Computed values

When the oxygen–oxygen complex (O_{C}–O_{C}) in 4H-SiC (4H polytype, charge +1, spin 1/2, on the hexagonal site of C and the hexagonal site of C, about C1 symmetry, nucleus: Si with 3 C at 1.87 to 1.88 Å, with the most spin) is calculated with hybrid DFT (HSE06) (remark: this charge is never the stable one; the isotropic part lacks core polarization), the weakest principal silicon-29 hyperfine coupling is -289 MHz, the ²⁹Si hyperfine parameter A_2 (principal values ordered by magnitude) is -293 MHz and the largest-magnitude principal component of A(²⁹Si) is -436 MHz.

When Ge on Si's site next to interstitial Co in diamond cubic Si (Fd-3m) (charge +1, spin 1, about C2v symmetry, nucleus: Si with 3 Si at 2.35 to 2.39 Å, 1 Ge at 2.43 Å and 1 Co at 2.44 Å, 2.44 Å from the atom with the most spin, mean of 2 alike) is calculated with hybrid DFT (HSE06) (remark: the isotropic part lacks core polarization), the weakest principal silicon-29 hyperfine coupling is -4.27 MHz, the ²⁹Si hyperfine parameter A_2 (principal values ordered by magnitude) is -7.07 MHz and the largest-magnitude principal component of A(²⁹Si) is -7.30 MHz.

We ran hybrid DFT (HSE06) on F on O's site next to a vacancy of Si in α-quartz SiO2 (P3221) (charge -2, spin 1/2, about C1 symmetry, nucleus: Si with 4 O at 1.58 to 1.66 Å, 3.54 Å from the atom with the most spin) (remark: HSE06, which gave the structure, may spread the hole too far; the isotropic part lacks core polarization) and found that its weakest principal silicon-29 hyperfine coupling is -2.11 MHz, its ²⁹Si hyperfine parameter A_2 (principal values ordered by magnitude) is -2.60 MHz and its largest-magnitude principal component of A(²⁹Si) is -14.9 MHz.

When a substitutional carbon impurity at the silicon site in β-Si3N4 (P6_3/m) (charge -1, spin 1/2, about C1 symmetry, nucleus: Si with 4 N at 1.72 to 1.74 Å, 2.52 Å from the atom with the most spin) is calculated with hybrid DFT (HSE06) (remark: this charge is never the stable one; the isotropic part lacks core polarization), the weakest principal silicon-29 hyperfine coupling is -59.0 MHz, the ²⁹Si hyperfine parameter A_2 (principal values ordered by magnitude) is -59.3 MHz and the largest-magnitude principal component of A(²⁹Si) is -69.6 MHz.